formula & case & method & length of the Y-C bond being cleaved [Å] & Mayer bond order (MBO) of the Y–C bond being broken & length of the H-O bond being cleaved [Å] & Mayer bond order (MBO) of the H–O bond being broken & length of the developing yttrium–oxygen bond [Å] & Mayer bond order of the incipient Y···O bond \\
\hline
transition state of the gas-phase protolysis YCp3 + HCOOH → Y(HCOO)Cp2 + CpH & singlet path & ωB97X-D3(BJ) & 2.73 & 0.84 & 1.25 & 0.43 & 2.31 & 0.45 \\